First-principles data

We ran PBEsol on a single Co adatom on Al(111) with Mn in a quarter of its top layer (remark: not checked against measurements; the adatom is metastable, as it's lower once it enters or rearranges the surface; a lower route may have been missed; the adatom is partly embedded, or the surface buckles under it; functionals disagree on its spin; the added element's arrangement is assumed) and found that its hopping diffusion barrier in the easiest direction is 1.821 eV.
We ran CCSD(T)//ωB97X-D3(BJ) on the gas-phase dissociative ionization e⁻ + SbCl3(PMe3) → SbCl2(PMe3) + Cl⁺ + 2 e⁻ (remark: not checked against measurements) and found that its thermochemical threshold energy at 0 K is 16.19 eV.
We ran PBEsol ΔSCF on r²SCAN+rVV10 geometries on an F atom (bonded to C of the surface) of reacted ClF3 (split into CH3Cl (with CH3 from the slab, with no bond to the surface), CH3F (with CH3 from the slab, with no bond to the surface) and 2 × F (on Si)) on TMS-functionalized α-cristobalite SiO2(101) with 2.4 O-TMS and 2.4 OH per nm² (coverage 0.61 × 10¹⁴ cm⁻²) (remark: not checked against measurements; one of several forms of this termination; other products may be lower) and found that its core-level F 1s binding-energy shift (relative to F bonded to Cl in gaseous ClF3, a mean over 3 such atoms) is -1.53 eV.
We ran HISS on Ga on Al's site near the interface of amorphous Al2O3 on amorphous In3GaZn2O8 (0.3 Å into the amorphous In3GaZn2O8 from interface 1, at a site bonded to 5 O) (remark: one site in one model; shallow levels aren't counted) and found that its stable charge across the gap of amorphous In3GaZn2O8 is 0.00 e.